Simulation summary

Compound & Case & Functional & Remark & in-plane IR intensity per cell (x + y) [km/mol] \\
\hline
low-cristobalite SiO$_{2}$(101) (single-silanol coverage: 4.9 nm⁻²) & band of the rock of CH3 bonded to Si (the 2nd highest in wavenumber of 4 such; one mode per cell) at the reacting site after the step O-H* + SiMe3Cl → O-SiMe2Cl* + CH4, 1.6 nm² cell & GGA-PBEsol & not checked against measurements; the product may have lower forms; rough, from few k-points & 190 \\